Simulation summary

compound, space group, functional, result
Sn2Si3, Imma, DFT-r2SCAN, calculated bandgap energy 0.00 eV
CuNi2Au4Co, "P4mm, #99", DFT-PBEsol, ΔEf 0.10 eV per atom